Within HSE, the point defect Sn(Al) in corundum (aluminum(III) oxide) (total magnetic moment 1 μB for q = 0 and 0 μB for q = -1) (remark: one charge is never the lowest (negative U)) is found to have a transition level ε(0/−1) measured from the VBM of 5.70 eV and a transition level ε(0/−1) measured down from the CBM of 2.41 eV. Within HISS, a vanadium-for-Si substitution paired with a C-site vacancy in 4H-carborundum (C_h plus Si_h, net spin 0 μB at charge -1, 1 μB at charge -2, metastable at charge -2) (remark: this method missed its lab check) is found to have a transition level ε(−1/−2) measured from the VBM of 2.93 eV and a transition level ε(−1/−2) measured down from the CBM of 0.75 eV. The point defect Rh(Sn) in tetragonal rutile tin(IV) oxide (minimum-energy configuration at every charge state) was studied in DD-r2SCAN (remark: not checked against measurements), where its transition level ε(0/−1) measured from the VBM equals 2.75 eV, its pressure coefficient of the (0/-1) transition level relative to the valence band maximum equals 19 meV/GPa and its d(EC − ET)/dp, 0/-1 level equals 35 meV/GPa. The point defect V(Y) in cubic yttrium sesquioxide (6-coordinate Y site, mean Y–O bond length 2.28 Å, spin-only moments 2 μB (charge +1) and 1 μB (charge 0)) was studied in r²SCAN (remark: this method missed its lab check), where its transition level ε(+1/0) measured from the VBM equals 0.30 eV and its transition level ε(+1/0) measured down from the CBM equals 4.37 eV. The (Mg(Ga) + Sn(Ga)) complex in β-gallium sesquioxide (space group C2/m) (minimum-energy configuration at every charge state) was studied in HSEsol (remark: not checked against measurements), where its transition level ε(+1/0) measured from the VBM equals 0.42 eV, its pressure coefficient of the (+1/0) transition level relative to the valence band maximum equals -7 meV/GPa and its d(EC − ET)/dp, +1/0 level equals 51 meV/GPa. The (F(O) + Y(Hf)) complex in monoclinic hafnium(IV) oxide (space group P21/c) (minimum-energy configuration at every charge state) was studied in DD-r2SCAN (remark: not checked against measurements), where its transition level ε(0/−1) measured from the VBM equals 6.20 eV, its pressure coefficient of the (0/-1) transition level relative to the valence band maximum equals 24 meV/GPa and its d(EC − ET)/dp, 0/-1 level equals -16 meV/GPa. Within r2SCAN with HSE06 band edges, Co on Ge's site in α-quartz GeO2 (space group P3121) (remark: less sure for a partly filled d or f shell; the host's gap may be too narrow; this method missed its lab check) is found to have a transition level ε(+1/0) measured from the VBM of 1.21 eV, a transition level ε(+1/0) measured down from the CBM of 4.28 eV, a transition level ε(0/−1) measured from the VBM of 3.37 eV and a transition level ε(0/−1) measured down from the CBM of 2.12 eV. Within r2SCAN with HSE06 band edges, Pb-site Ce in tetragonal lead titanium oxide (remark: less sure for a partly filled d or f shell; the host's gap is unsure; not checked against measurements) is found to have a transition level ε(+2/+1) measured from the VBM of 1.27 eV and a transition level ε(+2/+1) measured down from the CBM of 1.79 eV.